r2SCAN+rVV10 run on AgSn4Se8 [R-3m], element: Sn finished: range of ¹¹⁹Sn Mössbauer isomer shifts across sites = 0.84 mm/s, ¹¹⁹Sn Mössbauer quadrupole splitting ΔEQ = 0.13 mm/s